DFT results

- LaAgCdF6 [P4_2nm, #102]: r²SCAN ab-plane hole mass 5.5 m_0
- RbNa(SH)2 [I4/m]: r²SCAN ab-plane hole mass 1.6 m_0, hole effective mass along [001] 27 m_0
- Cu2AlCrO4 [P-3m1, #164]: r2SCAN+U ab-plane hole mass 3.1 m_0, hole effective mass along [001] 24 m_0
- ErPaMoO6 [P4_2nm, #102]: r²SCAN ab-plane hole mass 17 m_0, hole effective mass along [001] 11 m_0